r2SCAN on r2SCAN+rVV10 geometries run on hydroxylated m-HfO2(-111) with 2.3 terminal OH, 2.3 bridging OH and 2.3 H2O per nm², C atom (bonded to 2 H, O and C) of intact adsorbed EtOH, adsorption density 0.76 nm⁻² finished: Bader atomic charge q(C) in the electronic ground state = 0.46 e, q_Bader(C) with the core hole (hole charge included) = -0.62 e, number of electrons gained by the adsorbate on core-hole formation from Bader analysis, which overestimates the charge transfer = 0.13
r2SCAN on r2SCAN+rVV10 geometries run on bare Cu(111) slab, C atom (in a molecule with no bond to the surface; bonded to H, N and C; one of 2 alike) of intact adsorbed pyrrole, adsorption density 1.14 nm⁻² finished: Bader atomic charge q(C) in the electronic ground state = 0.29 e, initial-state C 1s CLS range over like atoms (max − min) = 0.05 eV